{"compound": "K2RbSbCl6", "space_group": "Fm-3m", "method": "GGA-PBE", "theoretical band gap [eV]": 3.31}
{"compound": "SiC", "space_group": "P3m1", "system": "-2.4% biaxial strain in the (10-10) plane", "measured": "unstrained SiC (4H, P63mc): band gap = 3.26 eV (300 K)", "method": "HSE06@PBE", "theoretical band gap [eV]": 2.48}